Calculated properties

Calculations on As substituting for Hg in Cu2HgSiS4 in Pmn21 (1 in 4) with DFT (PBEsol) (remark: doubtful) yield a computed largest spacing between adjacent energy levels near the Fermi level of 0.300 eV.